monoclinic pentavanadium trisilicide (C2/m) by r²SCAN (remark: the magnetic order is undecided) → net magnetic moment μ 0.00 μ_B/atom
triclinic SrWBS5 (P-1) by r²SCAN → net magnetic moment μ 0.00 μ_B/atom
monoclinic Ca4Ru3VO14 (C2) by r²SCAN+U → net magnetic moment μ 0.00 μ_B/atom
tetragonal Ba3B12O2 (I4/mmm) by r²SCAN → net magnetic moment μ 0.00 μ_B/atom
BaB3C2N (C2) by SCAN → net magnetic moment μ 0.00 μ_B/atom
triclinic La2VTe5 (P1) by r²SCAN+rVV10 → net magnetic moment μ 0.00 μ_B/atom
orthorhombic Zr2Ge3 (Immm) by r²SCAN → net magnetic moment μ 0.00 μ_B/atom
triclinic Cu(C10H10N4)(NO3)2 (P-1) by r²SCAN+rVV10 (remark: the magnetic order is undecided) → net magnetic moment μ 0.03 μ_B/atom
orthorhombic RePdP2 (Pnma) by r²SCAN+rVV10 → net magnetic moment μ 0.00 μ_B/atom
HfVZn2 (Imm2) by r²SCAN → net magnetic moment μ 0.00 μ_B/atom
C15 ScIr2 by r²SCAN → net magnetic moment μ 0.00 μ_B/atom
monoclinic Mo2CoAs3 (C2/m) by r²SCAN+rVV10 (remark: the magnetic order is undecided) → net magnetic moment μ 0.18 μ_B/atom
Ba4FeNbO8 (P21/c) by r²SCAN+U (remark: the magnetic order is undecided) → net magnetic moment μ 0.18 μ_B/atom
orthorhombic Sr2MnO3 (Immm) by r²SCAN (remark: the magnetic order is undecided) → net magnetic moment μ 0.58 μ_B/atom
Mo2Mn2CuAl2B2 (Cmmm) by r²SCAN → net magnetic moment μ 0.00 μ_B/atom
monoclinic TlAgF4 (C2/c) by r²SCAN → net magnetic moment μ 0.00 μ_B/atom
tetragonal GeNbO (P-42_1m) by r²SCAN → net magnetic moment μ 0.00 μ_B/atom
orthorhombic SbI2Cl (Pnma) by r²SCAN+rVV10 → net magnetic moment μ 0.00 μ_B/atom
LiAlH4 (Cmmm) by r²SCANh → net magnetic moment μ 0.00 μ_B/atom
Li7AsO2 (Fd-3m) by r²SCAN → net magnetic moment μ 0.00 μ_B/atom
monoclinic Ag2ZnSnS3 (Cc) by r²SCAN+rVV10 → net magnetic moment μ 0.00 μ_B/atom
monoclinic SrTi3O4 (P2_1/m) by r²SCAN+U → net magnetic moment μ 0.00 μ_B/atom
trigonal MoCu6 (P3) by r²SCAN → net magnetic moment μ 0.00 μ_B/atom
trigonal CoGaTaS5 (P-3m1) by r²SCAN+rVV10 (remark: the magnetic order is undecided) → net magnetic moment μ 0.07 μ_B/atom